Simulation summary

ordered Nd2Te0.5Se2.5 [P2_1/m] by r²SCAN+rVV10 → crystal density 6.66 g/cm^3, energy above the lowest-energy combination of other phases 0 meV atom⁻¹
Lu3Zr4Pd4 [I4/mmm] by r2SCAN meta-GGA → crystal density 9.45 g/cm^3, energy above the lowest-energy combination of other phases 66 meV atom⁻¹, E_coh 5.33 eV per atom, DOS at EF 0.62 per eV per atom
Bi8Mo7Se14S12 [P3] by r²SCAN+rVV10 → crystal density 6.27 g/cm^3, energy above the lowest-energy combination of other phases 16 meV atom⁻¹, E_coh 4.01 eV per atom
Ir5Si4 [P-1] by r2SCAN meta-GGA → crystal density 13.54 g/cm^3, E_coh 6.59 eV per atom, DOS at EF 0.289 per eV per atom
Y12Co35AgB24 [Cmmm] by r2SCAN meta-GGA → crystal density 7.42 g/cm^3, E_coh 5.46 eV per atom, DOS at EF 0.262 per eV per atom
Hf3GeO8 [I-42m] by r2SCAN meta-GGA → crystal density 9.43 g/cm^3, energy above the lowest-energy combination of other phases 12 meV atom⁻¹, E_coh 7.11 eV per atom
chalcopyrite CdSiAs2 [I-42d] by r2SCAN meta-GGA → crystal density 5.04 g/cm^3, energy above the lowest-energy combination of other phases -48 meV atom⁻¹, E_coh 3.07 eV per atom; vs measured: density 5.12 g/cm³ (chalcopyrite, from lattice constants)
Ti2CN [R-3m] by DFT (PBEsol) → crystal density 5.27 g/cm^3, energy above the lowest-energy combination of other phases 7 meV atom⁻¹, DOS at EF 0.33 per eV per atom